{"compound": "monoclinic HfO2 (-111) surface after fluorination (18.3 × 10¹⁴ F atoms/cm²)", "system": "surface Hf atom (bonded to 3 O, 4 F and H; 2.2 Å below the adsorbate-free surface's top heavy atom) beside intact adsorbed Si2H6, coverage 0.76 per nm²", "method": "PBEsol ΔSCF on r2SCAN+rVV10 geometries", "remark": "its lab check passed, but had no case like this; the surface is metastable, as it has a lower form; its calibration, in a metal, may not carry over; less sure, as electrons probably drifted into a level that the hole pulls down; less sure for a transition metal in a compound", "Hf 4f7/2 core ionization energy (relative to the vacuum level of the surface with no adsorbate, calibrated using one experimental peak) [eV]": 24.18}